Calculated properties

Q: What does PBEsol give for a neutral Mg-on-Sc antisite in B2 MgSc (Pm-3m) (32-atom cell, Mg-rich)?
A: The defect formation energy is 0.06 eV.

Q: What does GFN1-xTB (tight binding) give for a neutral lattice vacancy in diamond-cubic germanium (Fd-3m, No. 227) (54-atom cell, from the pure elements)?
A: The defect formation energy is 0.64 eV.
When Ge (Fd-3m) is measured, the vacancy formation energy is 192.9 kJ/mol, or 1.999 eV.